Calculated properties

crystal & space group & system & theory & result & experiment \\
\hline
Co$_3$CuNi$_3$ & R-3m & - & r2SCAN & formation energy 0.00 eV/atom & - \\
Ta4MoC4 & P4/nmm & - & r2SCAN & formation energy -0.63 eV/atom & - \\
CsMg(BF4)3 & R-3 & - & G0W0 with the Bethe-Salpeter equation (from r²SCAN) & computed optical gap by G0W0 and the Bethe-Salpeter equation 11.91 eV; energy of the lowest direct exciton by G0W0 and the Bethe-Salpeter equation 11.91 eV; computed binding energy of the exciton that the optical gap counts 1.76 eV & - \\
Pd$_3$RhSe$_4$ (1 0 -1) & P2/m & - & r2SCAN & surface energy 0.57 J/m2 & - \\
Co$_2$Cu$_2$H$_5$Ni$_6$ & P-3m1 & double counting: fixed, bands: r2scan, kelvin: 600 & r²SCAN+DMFT at 600 K with a fixed double counting, paramagnetic & paramagnet's gap by DMFT 0.0 eV; paramagnet's largest lasting local moment along one axis by DMFT 0.94 μB & - \\
Mn2TiSn & Fm-3m & j: 0.9, double counting: fixed, bands: r2scan, kelvin: 600 & r²SCAN+DMFT at 600 K with J = 0.9 eV and a fixed double counting, paramagnetic & paramagnet's gap by DMFT 0.0 eV; largest instantaneous local moment along one axis by DMFT 3.10 μB & - \\
BeCd$_2$HgTe$_4$ & P-42m & - & r²SCAN+rVV10 & density 6.55 g/cm³; energy above competing phases 134 meV/atom; cohesive energy 2.44 eV/atom & - \\
Cd$_6$Se$_5$Te & P3m1 & - & r²SCAN+rVV10 & formation energy -0.68 eV/atom & - \\
rock salt MgSe & - & - & diffusion Monte Carlo on cohesion (with LDA's fixed nodes) & cohesive energy by diffusion Monte Carlo 3.54 eV per atom & MgSe (phase not stated): cohesive energy 662 kJ/mol (heats of formation) \\
Co$_6$Er$_2$Fe$_6$P$_7$ & P-6 & - & r2SCAN & volume 11.9 Å³/atom & - \\
monoclinic O$_8$P$_2$Pb$_3$ & - & species: PbO, start: crystal & r2SCAN & energy to give off solid PbO 0.78 eV per formula unit of PbO; mass that the first step gives off as PbO 27.5 % & - \\
Al$_4$C$_4$V & P2$_1$/m & - & r2SCAN & density 3.48 g/cm³; energy above competing phases 152 meV/atom; cohesive energy 5.65 eV/atom; states at Fermi level 0.15 per eV per atom & - \\
Cu$_2$La$_2$O$_5$ & P4$_2$/m & - & r²SCAN+U & largest atomic moment 0.60 μB; magnetisation 0.00 T; lead of parallel spins over the best other order -22 meV per magnetic atom & - \\
B$_4$Zr$_5$ & Pnma & - & r2SCAN & formation energy -0.55 eV/atom & - \\
As$_2$CrNb (02-21) & P-3m1 & - & r2SCAN & surface energy 1.20 J/m2 & - \\
FePd$_2$Se$_2$ & Ibam & - & r2SCAN & magnetic moment 0.00 μB/atom & - \\
MgSe$_4$Zn$_3$ & Pmn2$_1$ & - & r2SCAN & bulk modulus 60 GPa & - \\
C49 HfSi$_2$ & - & - & r2SCAN & magnetic moment 0.00 μB/atom & - \\
NbFe12Co3Be32 & I-4m2 & double counting: fixed, bands: pbesol, kelvin: 600 & PBEsol+DMFT at 600 K with a fixed double counting, paramagnetic & paramagnet's gap by DMFT 0.0 eV; mass enhancement by DMFT 2.15; electronic heat capacity coefficient γ by DMFT, per formula unit 253.7 mJ/(mol K²); paramagnet's largest lasting local moment along one axis by DMFT 0.99 μB; largest instantaneous local moment along one axis by DMFT 1.92 μB & - \\
BaMgP$_2$Zn & Pnma & - & r2SCAN & computed least direct gap 1.10 eV; computed band gap with spin-orbit coupling 1.10 eV & - \\
O$_5$V$_2$ & P2$_1$/m & - & r²SCAN+U+rVV10 & shear modulus 29 GPa; Young's modulus 75 GPa & - \\
NaIn3 & Pnma & (010) surface & r2SCAN & work function 3.70 eV & - \\
BaNaO$_6$TaV & P4/nmm & - & r2SCAN & computed band gap 0.00 eV & - \\
Lu$_3$O$_6$Rh & Ia-3 & - & r²SCAN+rVV10 & formation energy -3.09 eV/atom & - \\